Simulation summary

When Hg5SSeTe3 [R3m] (-1% uniaxial strain along [0001]) is calculated with DFT-PBEsol, the E(ε) − E(0) is 0.553 meV atom⁻¹ and the σ (uniaxial, tension positive) is -0.562 GPa.
When B2 O6 Sn1 Ti1 [R-3] (+1.6% biaxial strain in the (11-20) plane, other dimensions held) is calculated with MACE-MPA-0 (machine-learned potential), the E(ε) − E(0) is 4.536 meV atom⁻¹ and the average in-plane stress (tensile positive) is 3.803 GPa.
When ordered In₀.₅Ga₀.₅AlO₃ [R-3] (-0.5% uniaxial strain along [0001]) is calculated with DFT-PBEsol, the E(ε) − E(0) is 0.210 meV atom⁻¹ and the σ (uniaxial, tension positive) is -1.270 GPa.
When Ag1 Ba1 F1 Se1 [P4/nmm] (+3% uniaxial strain along [100]) is calculated with DFT (LDA), the E(ε) − E(0) is 4.296 meV atom⁻¹ and the σ (uniaxial, tension positive) is 2.280 GPa.
When B1 Cl1 Se1 [Amm2] (+2% uniaxial strain along [010], other dimensions held) is calculated with PET-OMAD-S+D3(BJ) (machine-learned potential) (remark: doubtful: it relaxed to a cell whose proportions differ from the given one's by over 8%), the E(ε) − E(0) is 0.444 meV atom⁻¹ and the σ (uniaxial, tension positive) is 0.319 GPa.
When GaPOS3 [P1] (+2.4% uniaxial strain along [001], other dimensions held) is calculated with r²SCAN+rVV10, the E(ε) − E(0) is 1.803 meV atom⁻¹ and the σ (uniaxial, tension positive) is 1.169 GPa.
We ran DFT-PBEsol on ordered Hg₀.₅Cd₀.₅C₂N₂S₂ [I-4] (-1.5% uniaxial strain along [100]) (remark: doubtful: the cell isn't fully relaxed) and found that its E(ε) − E(0) is 0.254 meV atom⁻¹ and its σ (uniaxial, tension positive) is -0.233 GPa.
We ran r²SCAN+D3(BJ) on Bi1 In2 Sb1 Te6 [Cm] (+6.75% shear strain between [100] and [010]) and found that its E(ε) − E(0) is 3.973 meV atom⁻¹ and its shear component of the stress tensor is 0.555 GPa.
When S1 Se1 Zr1 [P3m1] (+1% biaxial strain in the (0001) plane) is calculated with DFT (LDA), the E(ε) − E(0) is 1.733 meV atom⁻¹ and the average in-plane stress (tensile positive) is 1.485 GPa.
We ran r²SCAN+D3(BJ) on Cu2 Mg1 S4 Si1 [I-42m] (+1.5% biaxial strain in the (001) plane) and found that its E(ε) − E(0) is 2.493 meV atom⁻¹ and its average in-plane stress (tensile positive) is 1.445 GPa.
We ran PET-OMat-S (machine-learned potential) on TiIr7 [Fm-3m] (+1% biaxial strain in the (001) plane) and found that its E(ε) − E(0) is 4.708 meV atom⁻¹ and its average in-plane stress (tensile positive) is 5.111 GPa.
We ran Stillinger-Weber (force field) on ordered Cd₀.₅Zn₀.₅Se₀.₅Te₀.₅ [R3m] (-0.8% biaxial strain in the (10-10) plane) and found that its E(ε) − E(0) is 1.150 meV atom⁻¹ and its average in-plane stress (tensile positive) is -0.824 GPa.
When antifluorite K₂S (+3% uniaxial strain along [111]) is calculated with PET-OMAD-S (machine-learned potential), the E(ε) − E(0) is 2.170 meV atom⁻¹ and the σ (uniaxial, tension positive) is 0.695 GPa.
When ordered Sc₀.₅Al₀.₅N [R-3m] (+3% biaxial strain in the (0001) plane, other dimensions held) is calculated with MACE-MPA-0 (machine-learned potential), the E(ε) − E(0) is 30.02 meV atom⁻¹ and the average in-plane stress (tensile positive) is 15.03 GPa.
When Cs1 F6 Ge1 Li1 [P312] (+3% biaxial strain in the (0001) plane) is calculated with SevenNet-l3i5 (machine-learned potential), the E(ε) − E(0) is 4.746 meV atom⁻¹ and the average in-plane stress (tensile positive) is 1.365 GPa.
We ran DFT (r2SCAN) on MnAl5 [P-62m] (+1% biaxial strain in the (0001) plane) and found that its E(ε) − E(0) is 2.583 meV atom⁻¹ and its average in-plane stress (tensile positive) is 2.845 GPa.
We ran DFT-PBEsol on In6WO12 [R-3] (+1.5% biaxial strain in the (0001) plane) and found that its E(ε) − E(0) is 4.147 meV atom⁻¹ and its average in-plane stress (tensile positive) is 3.495 GPa.
When ilmenite-type MgGeO₃ (+3% biaxial strain in the (10-10) plane, other dimensions held) is calculated with OFR2, the E(ε) − E(0) is 20.42 meV atom⁻¹ and the average in-plane stress (tensile positive) is 10.94 GPa.
When Ni1 Pd1 Ti5 V1 [Pmm2] (+1.5% biaxial strain in the (100) plane) is calculated with PET-OMat-S (machine-learned potential), the E(ε) − E(0) is 4.657 meV atom⁻¹ and the average in-plane stress (tensile positive) is 3.176 GPa.
We ran DFT (LDA) on γ-Si3N4 [Fd-3m] (+3.6% shear strain between [001] and [110]) and found that its E(ε) − E(0) is 11.32 meV atom⁻¹ and its shear component of the stress tensor is 12.30 GPa.
When Mg3ZnSi2O8 [Cm] (+3% uniaxial strain along [001], other dimensions held) is calculated with rigid-ion Morse (force field), the E(ε) − E(0) is 7.322 meV atom⁻¹ and the σ (uniaxial, tension positive) is 8.029 GPa.
We ran SevenNet-l3i5 (machine-learned potential) on Br6 Sc1 Sn1 Tl1 [P312] (+0.75% uniaxial strain along [1-100]) and found that its E(ε) − E(0) is 0.056 meV atom⁻¹ and its σ (uniaxial, tension positive) is 0.061 GPa.
When AlBN2 [R3m] (+1% biaxial strain in the (0001) plane) is calculated with PET-MAD-S 1.6 (machine-learned potential), the E(ε) − E(0) is 2.807 meV atom⁻¹ and the average in-plane stress (tensile positive) is 5.593 GPa.
When Br1 Cl1 I1 Li3 [Cc] (+0.75% biaxial strain in the (100) plane) is calculated with PET-OMAD-S (machine-learned potential), the E(ε) − E(0) is 0.318 meV atom⁻¹ and the average in-plane stress (tensile positive) is 0.261 GPa.
We ran SevenNet-l3i5 (machine-learned potential) on dolomite-type SrMgC₂O₆ (+2% biaxial strain in the (0001) plane) and found that its E(ε) − E(0) is 5.139 meV atom⁻¹ and its average in-plane stress (tensile positive) is 3.415 GPa.
We ran DFT-PBEsol on Al2 As3 Ga1 [P3m1] (+2% biaxial strain in the (10-10) plane, other dimensions held) and found that its E(ε) − E(0) is 9.247 meV atom⁻¹ and its average in-plane stress (tensile positive) is 3.176 GPa.
When Pb2 Se2 Sn1 Te1 [P-3m1] (+3% biaxial strain in the (10-10) plane) is calculated with SevenNet-0 (machine-learned potential), the E(ε) − E(0) is 9.422 meV atom⁻¹ and the average in-plane stress (tensile positive) is 1.615 GPa.
We ran r²SCAN+D3(BJ) on S4 Se2 Sn2 Zr1 [Cm] (-0.75% biaxial strain in the (010) plane) and found that its E(ε) − E(0) is 0.634 meV atom⁻¹ and its average in-plane stress (tensile positive) is -0.571 GPa.
We ran DFT (LDA) on Ca3 O4 Zn1 [Cmmm] (-2.4% uniaxial strain along [001]) and found that its E(ε) − E(0) is 3.808 meV atom⁻¹ and its σ (uniaxial, tension positive) is -4.273 GPa.
We ran rVV10 on Bi1 Sc3 Se1 Te5 [Cm] (-1% biaxial strain in the (100) plane) and found that its E(ε) − E(0) is 1.563 meV atom⁻¹ and its average in-plane stress (tensile positive) is -0.816 GPa.
We ran r²SCAN+D3(BJ) on ordered SnS₁.₅Te₀.₅ [P-3m1] (+1% biaxial strain in the (0001) plane) and found that its E(ε) − E(0) is 2.098 meV atom⁻¹ and its average in-plane stress (tensile positive) is 1.288 GPa.
We ran GFN1-xTB (tight binding) on Al3 As1 P2 [P3m1] (+2.25% biaxial strain in the (0001) plane, other dimensions held) and found that its E(ε) − E(0) is 10.56 meV atom⁻¹ and its average in-plane stress (tensile positive) is 3.294 GPa.